Computed values

## tetragonal ditantalum silicide in I4/mcm, (100) facet, slab thickness = 9.2 Å
hybrid DFT (HSE06) results
work function: 3.7 eV

## tetragonal Pt2CuAl in P4/mmm, point defect Hg(Al), on 1 of 8 sublattice sites
DFT (r2SCAN) results
density of states within about 0.4 eV of the Fermi level: 0.228 states/eV per atom